DFT results

With r²SCAN, we obtain for Y substituting for Ga in α-Ga₂O₃ (space group R-3c, rhombohedral) a distance from the Y atom to its nearest neighbour, O (charge +1) of 2.11 Å, a displacement of the Y atom from the lattice site (charge +1) of 0.27 Å, a distance from the Y atom to its nearest neighbour, O (charge 0) of 2.12 Å and a displacement of the Y atom from the lattice site (charge 0) of 0.20 Å. Calculations on Y on Zr's site in monoclinic ZrO2 (space group P21/c) with r²SCAN (remark: this charge state isn't settled) yield a distance from the Y atom to its nearest neighbour, O (charge +1) of 2.17 Å and a displacement of the Y atom from the lattice site (charge +1) of 0.18 Å. With DD-RSH-CAM, we obtain for Y substituting for Hf in HfZrO₄ (hafnium zirconium oxide) (space group P2₁, monoclinic) (an ordered alloy) a distance from the Y atom to its nearest neighbour, O (charge +1) of 2.11 Å, a displacement of the Y atom from the lattice site (charge +1) of 0.25 Å, a distance from the Y atom to its nearest neighbour, O (charge -1) of 2.15 Å and a displacement of the Y atom from the lattice site (charge -1) of 0.06 Å. Calculations on Y substituting for Li in LiNbO3-type LiTaO₃ with r²SCAN yield a distance from the Y atom to its nearest neighbour, O (charge +2) of 2.16 Å and a displacement of the Y atom from the lattice site (charge +2) of 0.34 Å. Calculations on Y substituting for Ce in ceria (CeO₂) (space group Fm-3m, cubic) with HSE06 yield a distance from the Y atom to its nearest neighbour, O (charge +3) of 2.19 Å, a displacement of the Y atom from the lattice site (charge +3) of 0.42 Å, a distance from the Y atom to its nearest neighbour, O (charge +2) of 2.19 Å, a displacement of the Y atom from the lattice site (charge +2) of 0.37 Å, a distance from the Y atom to its nearest neighbour, O (charge +1) of 2.24 Å and a displacement of the Y atom from the lattice site (charge +1) of 0.28 Å. With HSE06, we obtain for Y on La's site in hexagonal La2O3 (space group P-3m1) (remark: this charge state isn't settled) a distance from the Y atom to its nearest neighbour, O (charge +2) of 2.18 Å, a displacement of the Y atom from the lattice site (charge +2) of 0.34 Å, a distance from the Y atom to its nearest neighbour, O (charge -2) of 2.19 Å and a displacement of the Y atom from the lattice site (charge -2) of 0.11 Å. Calculations on Y on Dy's site in Dy2O3 (space group Ia-3) (on the 8a site with 6 O neighbours at a mean 2.28 Å) with DD-RSH-CAM (remark: this charge state isn't settled) yield a distance from the Y atom to its nearest neighbour, O (charge -2) of 2.26 Å and a displacement of the Y atom from the lattice site (charge -2) of 0.20 Å. Calculations on Y substituting for Ti in tetragonal BaTiO₃ with DD-RSH-CAM (remark: the perfect host is probably unstable at 0 K) yield a distance from the Y atom to its nearest neighbour, O (charge 0) of 2.18 Å, a displacement of the Y atom from the lattice site (charge 0) of 0.09 Å, a distance from the Y atom to its nearest neighbour, O (charge -1) of 2.17 Å and a displacement of the Y atom from the lattice site (charge -1) of 0.10 Å.